Computed values

With r²SCAN+D3(BJ)-ATM, we obtain for the (010) surface of K2CdO2 in Pbcn (6.1 Å film) (remark: doubtful: the cells may differ in a second way, such as a distortion that only some of them made, so their differences needn't come from the stated change) a computed minimum direct band gap of 0.979 eV.
Calculations on the (010) facet of InYSe3 in No. 11 (14.5 Å thick layer) with hybrid DFT (HSE06) (remark: doubtful: the cells may differ in a second way, such as a distortion that only some of them made, so their differences needn't come from the stated change) yield a computed minimum direct band gap of 2.583 eV.
Calculations on PdRa2O3 in No. 71 with hybrid DFT (HSE06) yield a computed minimum direct band gap of 2.077 eV.
With HISS, we obtain for the (100) facet of Zn3Cd2S4Se in No. 44 (7.9 Å thick layer) a computed minimum direct band gap of 3.318 eV.
Calculations on the (010) facet of TiZr3O8 in No. 65 (10.2 Å thick layer) with hybrid DFT (HSE06) yield a computed minimum direct band gap of 3.488 eV.
Calculations on the (001) facet of IrAsTe in No. 14 (9.3 Å thick layer) with hybrid DFT (HSE06) yield a computed minimum direct band gap of 0.685 eV.
Calculations on the (010) facet of InBi2S4Cl in No. 12 (7.8 Å thick layer) with DFT-LDA yield a computed minimum direct band gap of 2.116 eV.
With SCAN+rVV10, we obtain for the (010) facet of YHOS in No. 11 (7.7 Å thick layer) a computed minimum direct band gap of 3.425 eV.
Calculations on the (11-20) surface of Cs2KI3 in P-3m1 (10.5 Å film) with hybrid DFT (HSE06) yield a computed minimum direct band gap of 4.421 eV.
Calculations on an atomically thin sheet of SbS2 in No. 12 (thickness 1 layer) with evGW0@PBEsol yield a computed minimum direct band gap of 2.926 eV.
Calculations on a thin film exposing the (010) face of PbInBa2P (≈10-Å-thick layer, indices in the ordered crystal's lattice basis) with HSEsol yield a computed minimum direct band gap of 0.449 eV.
Calculations on the (101) surface of KTlSe2 in I4/mcm (13.2 Å film) with r²SCAN+D3(BJ)-ATM yield a computed minimum direct band gap of 1.539 eV.
Calculations on the (100) facet of CuKO2 in No. 63 (6.7 Å thick layer) with DFT (r2SCAN) yield a computed minimum direct band gap of 0.741 eV.
Calculations on AlInScN3 in No. 15 with DFT-LDA yield a computed minimum direct band gap of 1.845 eV.
With r²SCAN+D3(BJ), we obtain for the (001) facet of TaInO4 in No. 12 (13.2 Å thick layer) a computed minimum direct band gap of 3.424 eV.
Calculations on an atomically thin sheet of TiP2S6 in No. 146 (thickness 1 layer) with EV93 yield a computed minimum direct band gap of 1.577 eV.
Calculations on the (100) facet of Sn2BaO3 in No. 74 (9.2 Å thick layer) with hybrid DFT (HSE06) yield a computed minimum direct band gap of 1.667 eV.
With HSE03, we obtain for the (001) facet of AlSc3N4 in No. 59 (12.3 Å thick layer) a computed minimum direct band gap of 1.426 eV.
With HISS+SOC, we obtain for the (010) facet of AlCdAgTe3 in No. 8 (11.1 Å thick layer) a computed minimum direct band gap of 2.487 eV.
With DFT (r2SCAN), we obtain for PbCs2F2Cl2 in No. 139 a computed minimum direct band gap of 3.781 eV.
With TM, we obtain for an atomically thin sheet of Cu2TeBr6 in No. 148 (thickness 1 layer) a computed minimum direct band gap of 1.503 eV.
Calculations on the (010) facet of Al5PAsSb3 in No. 44 (8.4 Å thick layer) with HSE12 yield a computed minimum direct band gap of 1.690 eV.
Calculations on the (001) facet of Pd4BaGe4 in No. 87 (4.8 Å thick layer) with hybrid DFT (HSE06) (remark: doubtful) yield a computed minimum direct band gap of 0.446 eV.
With DFT (PBEsol), we obtain for the (010) surface of Rb2SnZn2Te4 in C2/m (6.7 Å film) a computed minimum direct band gap of 1.103 eV.